When interstitial O near the interface of amorphous Al2O3 on bixbyite In2O3(001) (2.7 Å into the amorphous Al2O3 from interface 2, bonded to 1 Al + 1 In + 1 O at charge +2, bonded to 2 Al + 2 In at charge -2) is calculated with HSE06 (remark: one site in one model; a metastable level; includes a wider rearrangement of the stack; the defect moves or rebonds away from this site; not converged with the cell's size; its depth differs with its charge; this method missed its lab check; includes rebonding), the vertical level above valence band of bixbyite In2O3 (charge -2 to -1) is 0.81 eV, the structural relaxation energy after vertical charging, q = -2 to q = -1 is 1.77 eV and the configuration coordinate displacement ΔQ for the -1/-2 transition is 24.6 amu^½ Å.